formula, symmetry, case, functional, result, measured
Ce₂SrBaO₆, P2₁/m, -, Boltzmann equation in r²SCAN, "share of the lattice thermal conductivity that is tunnelling between modes at 300 K by the Boltzmann equation in r2SCAN 30.12 %; ratio of the best direction's lattice thermal conductivity to the worst's at 300 K by the Boltzmann equation in r2SCAN 1.22; lattice thermal conductivity in its worst direction at 300 K by the Boltzmann equation in r2SCAN 1.44 W/(m K); mean width of the phonons, as a share of their frequency, at 300 K by the Boltzmann equation in r2SCAN 6.49 %; mean lattice thermal conductivity in r2SCAN at 300 K 1.6 W/(m K)", -
zinc-blende CdS, F4̄3m, "temperature: 900, bands: hse06, carriers: holes, doping: 19", strained cells' stresses (r²SCAN+rVV10), "longitudinal modulus, as AMSET was given it 85 GPa", -
Ca2NdTaO6, Pc, -, r²SCAN, electronic permittivity by r2SCAN 4.07, -
CuNaO, I4/mmm, -, Boltzmann equation in r²SCAN+U, "share of the lattice thermal conductivity that is tunnelling between modes at 300 K by the Boltzmann equation in r2SCAN+U 4.52 %; ratio of the lattice thermal conductivity in r2SCAN+U at 300 K in the best direction to that in the worst 1.02; lattice thermal conductivity in r2SCAN+U at 300 K in the worst direction 5.31 W/(m K); mean width of the phonons, as a share of their frequency, in r2SCAN+U at 300 K 1.7 %; mean lattice thermal conductivity at 300 K by the Boltzmann equation in r2SCAN+U 5.34 W/(m K)", -
Ga₂Cd₄HgSe₈, I4̄m2, -, r²SCAN+rVV10, volume 27.0 Å³ per atom, -
CuBiS, Pnma, -, r²SCAN+rVV10, energy of formation -0.16 eV per atom, -
TiS₅, Cmcm, -, rev-vdW-DF2, net moment 0.00 μB per atom, -
MgCN2, R-3m, -, "strained cells' levels (r²SCAN, without spin-orbit coupling)", holes' deformation potential 2.2 eV, -
Er₄LiGe₄, Pnma, -, "a learned potential, Reuss's bound at 300 K, on a structure that the potential relaxed and DFT didn't", Reuss bulk modulus at 300 K by a learned potential 75.0 GPa, -
hexagonal MoTe₂, -, "carriers: electrons, per-atom: 0.05", r²SCAN, superconducting temperature with 0.05 electrons per atom in r2SCAN 8.8 K; superconducting temperature by anisotropic theory with 0.05 electrons per atom in r2SCAN 8.9 K; electron-phonon coupling λ with 0.05 electrons per atom in r2SCAN 1.30; logarithmic mean energy of the phonons that couple with 0.05 electrons per atom in r2SCAN 7.5 meV, "MoTe2 (Td, Pmn21): superconducting temperature 0.12 K (bulk)"
Pd₃Ta₂Se₈, Pbam, "temperature: 600, carriers: electrons, doping: 19", r²SCAN's bands with HSE06's correction to the gap (with spin-orbit coupling), theoretical band gap with spin-orbit coupling 1.13 eV, -
Hf₄BN₂, Cmcm, -, r²SCAN, plasma energy in r2SCAN 3.18 eV; resistivity at 300 K of a square wire 8 nm wide in r2SCAN 58.7 μΩ cm; phonon-limited resistivity at 77 K by Ziman's formula in r2SCAN 6.30 μΩ cm; Drude lifetime of the electrons at 300 K in r2SCAN 10.2 fs; rise of the phonon-limited resistivity with temperature at 300 K 0.409 % per K; ratio of the highest to the lowest resistivity by direction in r2SCAN 1.67, -
InAgTe₂, I4̄2d, -, phonons at Γ and the response to a field (r²SCAN+rVV10), "static permittivity, as AMSET was given it 12.1; polar phonon's effective energy 20 meV", -
HfCu₃Te₄, Pmc2₁, element: Te, r²SCAN, mean screening shift of Te 3d5/2 0.50 eV, -
FeLiP, P4/nmm, -, r²SCAN+rVV10, shear modulus 45 GPa; Young's modulus 105 GPa, -
Ta₂PrCsO₇, P4/mmm, -, r²SCAN, volume 15.7 Å³ per atom, -
Bi₂ReZr₆, P6̄2m, -, PBEsol, volume 22.1 Å³ per atom, -
Tc₂Zr₃Mg, P4/mmm, -, r²SCAN, theoretical band gap 0.00 eV, -
AlInCu₂Te₄, I4̄2m, temperature: 300, Boltzmann equation in r²SCAN+rVV10, "mean lattice thermal conductivity in r2SCAN with dispersion forces at 300 K 8.65 W/(m K); lattice thermal conductivity in its worst direction at 300 K by the Boltzmann equation in r2SCAN 7.64 W/(m K); ratio of the best direction's lattice thermal conductivity to the worst's at 300 K by the Boltzmann equation in r2SCAN 1.20; mean width of the phonons, as a share of their frequency, at 300 K by the Boltzmann equation in r2SCAN 1.20 %; share of the lattice thermal conductivity that is tunnelling between modes at 300 K by the Boltzmann equation in r2SCAN 1.00 %", -
Fe₃ScSi₂, Pmmn, -, r²SCAN, energy of formation -0.44 eV per atom, -
AlPa₃, I4/mmm, -, "the bands' velocities (r²SCAN, with PBEsol's spin-orbit correction)", plasma energy in r2SCAN 4.09 eV, -
Nb₂ScO₆, P4₂/mnm, -, "PBEsol+U, of the electrons alone, at long wavelengths", refractive index 2.430; birefringence 0.083, -
Bi₈Pd₃Co, P2/m, "(100) face, nonmagnetic calculation", r²SCAN+rVV10, surface energy 0.88 J/m², -
Ca3(BO3)2, R-3c, -, r²SCAN, lattice thermal conductivity along a at 300 K by the Boltzmann equation in r2SCAN 2.12 W/(m K); lattice thermal conductivity along b at 300 K by the Boltzmann equation in r2SCAN 2.12 W/(m K); lattice thermal conductivity along c at 300 K by the Boltzmann equation in r2SCAN 1.98 W/(m K); free path beyond which half of the heat is carried at 300 K by the Boltzmann equation in r2SCAN 1.7 nm; mean lattice thermal conductivity with one isotope of each element at 300 K by the Boltzmann equation in r2SCAN 2.22 W/(m K); share of the heat-carrying phonons' scattering that is by four-phonon collisions at 300 K by the Boltzmann equation in r2SCAN 21.4 %, -
zircon-type ThGeO₄, -, -, Boltzmann equation in r²SCAN, "share of the lattice thermal conductivity that is tunnelling between modes at 300 K by the Boltzmann equation in r2SCAN 2.55 %; ratio of the best direction's lattice thermal conductivity to the worst's at 300 K by the Boltzmann equation in r2SCAN 1.14; lattice thermal conductivity in its worst direction at 300 K by the Boltzmann equation in r2SCAN 10.68 W/(m K); mean width of the phonons, as a share of their frequency, at 300 K by the Boltzmann equation in r2SCAN 1.29 %; mean lattice thermal conductivity at 300 K by the Boltzmann equation in r2SCAN 11.19 W/(m K); mean lattice thermal conductivity in r2SCAN at 300 K in grains of 20 nm 3.84 W/(m K)", -
AlB2-type USi₂, -, (112̄0) face, r²SCAN, work function 3.85 eV, USi2 (phase not stated): work function 3 eV (thermionic emission)
Cu₅Ni₇, Pmm2, (001) face, r²SCAN, surface energy 1.97 J/m², -
Cd₂SiS₄, I4̄2m, (100) face, r²SCAN+rVV10, surface energy 0.51 J/m², -
Al₂InP₃, Cc, -, r²SCAN, electronic permittivity by r2SCAN 8.00, -
Ga₂Cu₂TeSe₃, C2, -, perturbation theory (r²SCAN), "electronic permittivity, as AMSET was given it 10.2", -
Ti₃Ge, I4̄, -, r²SCAN, energy of formation -0.49 eV per atom, -
Bi4Te3Se3, R3m, -, HSE06+D3, net moment 0.00 μB per atom, -